{"formula": "diamond cubic Si", "sg": "Fd-3m", "case": "interstitial Ge, charge +1, spin 1/2, about C3v symmetry, nucleus: Si with 4 Si at 2.35 to 2.38 Å, 5.09 Å from the atom with the most spin", "xc": "DD-PBE0 on HSE06 geometries", "remark": "this charge is never the stable one; probably depends on the cell's size; rough, as it's sensitive to the k-mesh; the isotropic part lacks core polarization", "isotropic hyperfine constant a(²⁹Si) [MHz]": -17.9, "²⁹Si anisotropic HFCC A_aniso (A∥ = A_iso + 2A_aniso) [MHz]": -3.01}
{"formula": "α-quartz SiO2", "case": "complex of carbon replacing silicon and magnesium replacing silicon, charge -1, spin 1/2, about C1 symmetry, nucleus: Si with 4 O at 1.56 to 1.65 Å, 4.66 Å from the atom with the most spin", "xc": "r²SCAN on HSE06 geometries", "remark": "the isotropic part lacks core polarization", "isotropic hyperfine constant a(²⁹Si) [MHz]": -1.76, "²⁹Si anisotropic HFCC A_aniso (A∥ = A_iso + 2A_aniso) [MHz]": -0.36}
{"formula": "β-Si3N4", "sg": "P63/m", "case": "S on N's site, charge -2, spin 1/2, on the N site with 3 Si at a mean 1.74 Å, about C1 symmetry, nucleus: Si with 3 N at 1.77 to 1.85 Å and 1 Si at 2.44 Å, 3.03 Å from the atom with the most spin", "xc": "DD-PBE0 on HSE06 geometries", "remark": "this charge is never the stable one; the isotropic part lacks core polarization", "isotropic hyperfine constant a(²⁹Si) [MHz]": -22.7, "²⁹Si anisotropic HFCC A_aniso (A∥ = A_iso + 2A_aniso) [MHz]": -10.9}
{"formula": "4H-SiC", "sg": "P63mc", "case": "vacancy of Si next to interstitial F, 4H polytype, charge -1, spin 1, on the hexagonal site of Si, about Cs symmetry, nucleus: Si with 4 C at 1.82 to 1.90 Å, 1.82 Å from the atom with the most spin, mean of 4 alike", "xc": "PBEsol on HSE06 geometries", "remark": "the isotropic part lacks core polarization", "isotropic hyperfine constant a(²⁹Si) [MHz]": 9.15, "²⁹Si anisotropic HFCC A_aniso (A∥ = A_iso + 2A_aniso) [MHz]": 0.16}
{"formula": "zinc-blende SiGe", "sg": "F-43m, cubic", "case": "complex of boron replacing silicon and a missing silicon atom, an ordered alloy, charge 0, spin 1/2, about Cs symmetry, nucleus: Si with 4 Ge at 2.40 to 2.41 Å, 2.41 Å from the atom with the most spin, mean of 2 alike", "xc": "HSE", "remark": "the isotropic part lacks core polarization", "isotropic hyperfine constant a(²⁹Si) [MHz]": -10.8, "²⁹Si anisotropic HFCC A_aniso (A∥ = A_iso + 2A_aniso) [MHz]": -4.56}
{"formula": "sinoite (Si2N2O)", "case": "complex of carbon replacing nitrogen and a missing oxygen atom, charge 0, spin 1/2, about C1 symmetry, nucleus: Si with 2 N at 1.76 to 1.77 Å and 1 C at 1.84 Å, 1.84 Å from the atom with the most spin", "xc": "HSE", "remark": "the isotropic part lacks core polarization", "isotropic hyperfine constant a(²⁹Si) [MHz]": 39.2, "²⁹Si anisotropic HFCC A_aniso (A∥ = A_iso + 2A_aniso) [MHz]": 0.88}